Calculated properties

r2SCAN meta-GGA predicts that YSc2Pt6Pd3 (C2/m, No. 12) has an Y–neighbour distance averaged over the 12 closest atoms of 2.864 Å and a Sc–neighbour distance averaged over the 12 closest atoms of 2.830 Å.